When the (101̄0) 2H-silicon carbide surface [#186] (H-capped slab of thickness 13.4 Å) is calculated with PBE, the slab thickness between the outermost non-H nuclei is 11.58 Å and the minimum interatomic distance excluding H atoms is 1.885 Å.